DFT results

formula & symmetry & system & functional & lowest optical phonon frequency at Γ (imaginary shown as negative) [1/cm] \\
\hline
LaBrI2 & No. 63 & (010) biaxial strain, ε = +3% & r2SCAN+D3(BJ) & 46.17 \\
ScLaSe2 & No. 123 & - & HSE06 & 59.45 \\